* K2Rb2CdP2 in R3m, no. 160: DFT-r2SCAN volume 38 Å³/atom
* V3Mo2Ru in P4/mmm, no. 123: PET-OMat-S (machine-learned potential) volume 14 Å³/atom
* LaIr2Al2 in P4/nmm: DFT-r2SCAN volume 19 Å³/atom
* ordered CuAl0.75Ga0.25Se0.5Te1.5 in P1, no. 1: DFT-r2SCAN volume 26 Å³/atom